PBEsol run on Hf3Ti2C2N3 (space group #44), neutral Ti vacancy defect (next to 4 C and 2 N), 50-atom cell, chemical potentials of the pure elements finished: defect formation energy = 5.43 eV